Computed values

TiPo(10-10) surface [P6_3/mmc], t_film = 9.7 Å / r2SCAN meta-GGA / E_surf: 0.5 J/m^2
Li2HgSiSe4(100) surface [I-42m], t_film = 14.3 Å / DFT (PBEsol) / E_surf: 0.4 J/m^2
MnFe5Co2 [Cmm2], (010) surface, 5.9 Å film / MEAM (force field) / E_surf: 2.2 J/m^2
Sr2Ir2CuSi3(010) surface [Amm2], t_film = 6.3 Å / HSE06 hybrid DFT (remark: doubtful: it includes the strain energy of another functional's geometry) / E_surf: 1.4 J/m^2
Co2PdNi4(11-20) surface [R-3m], t_film = 3.8 Å / DFT (PBEsol) / E_surf: 2.5 J/m^2
Ru2PtAl3(101) surface [P4/mmm], t_film = 11.4 Å / r2SCAN meta-GGA / E_surf: 2.6 J/m^2
CsAu2P [Cmcm], (010) surface, 7.2 Å film / DFT (PBEsol) / E_surf: 0.2 J/m^2
ScTiTaO6(100) surface [P4_2nm], t_film = 9.4 Å / DFT (PBEsol) / E_surf: 1.0 J/m^2
AgInBi(001) surface [Immm], t_film = 5.9 Å / vdW-DF3-opt1 (remark: doubtful: it includes the strain energy of another functional's geometry) / E_surf: 0.8 J/m^2
ZnP2(010) surface [Pna2_1], t_film = 5.1 Å / HISS (remark: doubtful: it includes the strain energy of another functional's geometry) / E_surf: 1.2 J/m^2
Mg4Pd2GaAl [P-6m2], (11-20) surface, 4.4 Å film / DFT (PBEsol) / E_surf: 1.1 J/m^2
Ca6NiAs2 [P-62m], (10-10) surface, 6.8 Å film / r2SCAN meta-GGA / E_surf: 0.5 J/m^2
Ba3Lu2O6 [I4/mmm], (101) surface, 8.4 Å film / DFT (PBEsol) / E_surf: 0.7 J/m^2
Ti2TaSi2 [P4/mbm], (100) surface, 10.0 Å film / PET-MAD-S 1.6 (machine-learned potential) / E_surf: 2.8 J/m^2
YScIrNi [F-43m], (110) surface, 9.2 Å film / MACE-MPA-0 (machine-learned potential) / E_surf: 1.1 J/m^2
Al2SbBi(110) surface [I-42d], t_film = 13.3 Å / vdW-DF2 (remark: doubtful: it includes the strain energy of another functional's geometry) / E_surf: 0.5 J/m^2